orthorhombic barium titanium tin oxide Ba3Ti2SnO9 (Pmm2), +1.6% strain applied along the [100] axis; PBE; distance from Sn to its farthest first-shell neighbor: 2.114 angstrom; avg. transverse strain εT: -0.475 %
monoclinic SnSiO4 (P21/c), at p = 8 GPa; PBEsol; distance from Sn to its farthest first-shell neighbor: 2.080 angstrom; relative volume change: -3.344 %
monoclinic zirconium titanium tin telluride ZrTi2SnTe8 (C2/m), -0.75% strain applied along the [010] axis; PBE+D3(BJ); distance from Sn to its farthest first-shell neighbor: 2.965 angstrom; avg. transverse strain εT: 0.252 %
monoclinic strontium hafnium tin oxide Sr2HfSnO6 (C2/m), at p = 3 GPa; PBE; distance from Sn to its farthest first-shell neighbor: 2.077 angstrom; relative volume change: -1.905 %
monoclinic Cu2SnS3 (dicopper tin trisulfide) (Cc), ε_biax = -1.6% in the (100) plane; PBEsol; distance from Sn to its farthest first-shell neighbor: 2.501 angstrom; out-of-plane strain normal to (100): 1.276 %
monoclinic Sn2Si4CGe5 (Cm), at p = 2 GPa; r2SCAN; distance from Sn to its farthest first-shell neighbor: 2.256 angstrom; relative volume change: -2.384 %
orthorhombic magnesium tin antimonide Mg14SnSb (Amm2), ε_biax = -2.4% in the (001) plane; PBEsol; distance from Sn to its farthest first-shell neighbor: 3.317 angstrom; out-of-plane strain normal to (001): 1.716 %
triclinic platinum tin phosphide PtSn3P2 (P1), ε_biax = -0.8% in the (001) plane; PBEsol; distance from Sn to its farthest first-shell neighbor: 2.818 angstrom; out-of-plane strain normal to (001): 0.806 %
orthorhombic SnGeO4 (Cmmm), +1.5% strain applied along the [001] axis; PBEsol; distance from Sn to its farthest first-shell neighbor: 2.068 angstrom; avg. transverse strain εT: -0.515 %
monoclinic SnSi2C3 (Cm), ε_biax = -0.75% in the (001) plane; PBE; distance from Sn to its farthest first-shell neighbor: 2.166 angstrom; out-of-plane strain normal to (001): 0.227 %
SnGe (Pmm2), -1% uniaxial strain along [010]; PBE; distance from Sn to its farthest first-shell neighbor: 2.818 angstrom; avg. transverse strain εT: 0.239 %
orthorhombic lead titanium tin oxide Pb2TiSnO6 (Pmm2), ε_biax = -0.5% in the (001) plane; PBE; distance from Sn to its farthest first-shell neighbor: 2.306 angstrom; out-of-plane strain normal to (001): 1.269 %